Task: estimate the hybrid DFT (HSE06) result for Er on the Al site (Er_Al) in aluminum nitride (AlN) (remark: this charge state isn't settled).
Answer: nearest-neighbor Er-N distance (charge state 0) 2.15 angstrom and distance of the Er atom from the lattice site, charge 0 0.06 angstrom